First-principles data

LAK on r2SCAN geometries predicts that an In atom (bonded to 6 O; 3.23 Å from the defect) at an O vacancy holding one H (charge -1; as H on metal; the missing O was bonded to 2 Ga and 1 Zn; nearest metals In at 2.0 Å, In at 2.1 Å, In at 2.4 Å, Ga at 2.8 Å and Ga at 3.5 Å) in amorphous InGaZnO4 (remark: such values missed their lab check, which had only other elements; a learned potential made the glass; it may ionize in a larger cell; metals trap two of the electrons, and in HSE06 such forms are almost never as stable as charge +1) has an indium-115 quadrupolar coupling C_Q of 168 MHz.